Simulation summary

According to r2SCAN meta-GGA, TaNiB4 (Cmmm) has a D(E) averaged from about 0.4 eV below to about 0.4 eV above E<sub>F</sub> of 0.330 states/eV per atom.
According to WC, BaSrLa<sub>2</sub>Pt<sub>8</sub> (Immm) has a D(E) averaged from about 0.4 eV below to about 0.4 eV above E<sub>F</sub> of 0.636 states/eV per atom.
According to SOGGA, Co<sub>3</sub>Ga (I4/mmm) has a D(E) averaged from about 0.4 eV below to about 0.4 eV above E<sub>F</sub> of 1.203 states/eV per atom, a spin polarization near E<sub>F</sub> of -64.06 % and a maximum site-projected spin moment of 1.667 Bohr magnetons.
According to optB88-vdW, In<sub>4</sub>Ga<sub>2</sub>P<sub>3</sub>Bi<sub>3</sub> (Pmm2) has a D(E) averaged from about 0.4 eV below to about 0.4 eV above E<sub>F</sub> of 0.126 states/eV per atom.
According to optB86b-vdW, Ta4Te5Se3 (Cm) has a D(E) averaged from about 0.4 eV below to about 0.4 eV above E<sub>F</sub> of 0.544 states/eV per atom.
According to TM, Ge2SSe3 (P-1) has a D(E) averaged from about 0.4 eV below to about 0.4 eV above E<sub>F</sub> of 0.333 states/eV per atom.
According to mTASK, Nb<sub>2</sub>TiSnS<sub>8</sub> (P-1) (+3% uniaxial strain along [001]) has a D(E) averaged from about 0.4 eV below to about 0.4 eV above E<sub>F</sub> of 0.377 states/eV per atom.
At the DFT (PBEsol) level, Cr2Ru5Ir (I4/mmm) (remark: not the ground state; doubtful) shows a D(E) averaged from about 0.4 eV below to about 0.4 eV above E<sub>F</sub> of 1.109 states/eV per atom, a VRH shear modulus G of 183.9 GPa, a Young's modulus (Voigt–Reuss–Hill average) of 465.7 GPa, a highest zone-center phonon frequency of the computed cell of 271.4 cm^-1, a Poisson's ratio (Hill) of 0.266 and a v<sub>L</sub> (polycrystal) of 6.717 km s⁻¹.
According to rVV10, Hf3MoSe5Te3 (P3m1) has a D(E) averaged from about 0.4 eV below to about 0.4 eV above E<sub>F</sub> of 0.431 states/eV per atom, a VRH shear modulus G of 22.16 GPa, a Young's modulus (Voigt–Reuss–Hill average) of 54.76 GPa, a c<sub>11</sub> of 92.54 GPa, a c<sub>12</sub> of 20.50 GPa and a c<sub>13</sub> of 14.25 GPa.
At the DFT (PBEsol) level, TiNbAl<sub>2</sub> (Pmn2<sub>1</sub>) shows a D(E) averaged from about 0.4 eV below to about 0.4 eV above E<sub>F</sub> of 0.672 states/eV per atom, a VRH shear modulus G of 73.55 GPa, a Young's modulus (Voigt–Reuss–Hill average) of 187.3 GPa, a highest zone-center phonon frequency of the computed cell of 361.7 cm^-1, a TiAl–NbAl mixing energy (Pnma endmembers as reference) of -6.019 meV/atom and a Poisson's ratio (Hill) of 0.273.
At the rSCAN level, L12 HfIr<sub>3</sub> shows a D(E) averaged from about 0.4 eV below to about 0.4 eV above E<sub>F</sub> of 0.677 states/eV per atom.
According to TPSS, HfTiTe<sub>4</sub> (Imm2) (remark: doubtful: the cell's symmetry or starting geometry may have kept it from a lower structure) has a D(E) averaged from about 0.4 eV below to about 0.4 eV above E<sub>F</sub> of 0.597 states/eV per atom.